DFT results

[r2SCAN meta-GGA] La-Mg-Ir-Cu compound La2Mg4IrCu (Amm2): absorptive part of the interband relative permittivity at 3 eV = 11, absorptive part of the interband relative permittivity at 5 eV = 5.2
[r2SCAN meta-GGA] europium silicide (EuSi2) (P6/mmm): absorptive part of the interband relative permittivity at 3 eV = 7.9, absorptive part of the interband relative permittivity at 5 eV = 11